Q: What does ωB97X-D3(BJ) give for the reactant complex of the gas-phase abstraction Ir(MeCp)(cod) + CH3 → Ir(cyclo[C(CH2)CHCHCHCH])(cod) + CH4 (doublet; cod: 1,5-cyclooctadiene)?
A: The length of the C–H bond that is cleaved in the reaction is 1.10 Å, the Mayer bond order (MBO) of the C–H bond cleaved during the reaction is 0.95, the r(C–H) for the bond made in the reaction is 2.84 Å and the C-H Mayer bond order (bond formed by the reaction) is 0.03.

Q: What does ωB97X-D3(BJ) give for the transition state of the gas-phase abstraction Ru(PhEt)(chd) + OH → Ru(cyclo[C(CHCH3)CHCHCHCHCH])(chd) + H2O (doublet path; PhEt: ethylbenzene, chd: 1,3-cyclohexadiene)?
A: The d(C–H) of the breaking bond is 1.41 Å, the MBO of the breaking C–H bond is 0.49, the interatomic distance R(O-H) of the incipient bond is 1.24 Å and the Mayer bond order of the forming O-H bond is 0.45.

Task: estimate the PBE0-D3(BJ) result for gaseous cyclo[CHCHCHCHCHCHCHCH].
Answer: C-H bond distance 1.09 Å, nearest-neighbor C-C distance 1.330 Å and maximum C-C bond length 1.46 Å

Q: What does ωB97X-D3(BJ) give for the gas-phase abstraction Sc(MeCp)3 + H → Sc(cyclo[C(CH2)CHCHCHCH])(MeCp)2 + H2?
A: The length of the first reactant's carbon–hydrogen bond undergoing reaction is 1.10 Å, the Mayer bond order in reactant 1 of the C–H bond involved in the reaction is 0.96, the Hirshfeld charge of Sc in the first reactant is 0.42 e and the C Hirshfeld charge (reaction site, first reactant) is -0.11 e.

Task: estimate the ωB97X-D3(BJ) result for the gas-phase abstraction Ir(MeCp)(chd) + CH3 → Ir(cyclo[CH2CHCHCHCHCH])(MeCp) + CH4 (chd: 1,3-cyclohexadiene).
Answer: length of the first reactant's carbon–hydrogen bond undergoing reaction 1.11 Å, Mayer bond order in reactant 1 of the C–H bond involved in the reaction 0.93, Hirshfeld charge of Ir in the first reactant 0.15 e and C Hirshfeld charge (reaction site, first reactant) -0.08 e

Q: What does PBE0-D3(BJ) give for gaseous CH2CCH2?
A: The C-H bond distance is 1.08 Å and the C-C distance is 1.30 Å.

Task: estimate the ωB97X-D3(BJ) result for the reactant complex of the gas-phase abstraction Ir(MeCp)(chd) + CH3 → Ir(cyclo[C(CH2)CHCHCHCH])(chd) + CH4 (doublet; chd: 1,3-cyclohexadiene).
Answer: length of the C–H bond that is cleaved in the reaction 1.10 Å, Mayer bond order (MBO) of the C–H bond cleaved during the reaction 0.96, r(C–H) for the bond made in the reaction 2.84 Å and C-H Mayer bond order (bond formed by the reaction) 0.02

Q: What does ωB97X-D3(BJ) give for gaseous CH2I⁺ (singlet, cation of: iodomethyl radical)?
A: The distance from central C to ligand H is 1.088 Å, the r(C-I) is 1.925 Å, the angle subtended at C by two H atoms is 120 ° and the H–C–I angle is 120 °.